Compound	Space group	Method	Formation energy [eV/atom]
ordered ZnS₀.₅Te₀.₅	P3m1	GGA-PBEsol	-0.54
Sc₆YGa₃N₁₀	Amm2	GGA-PBEsol	-1.43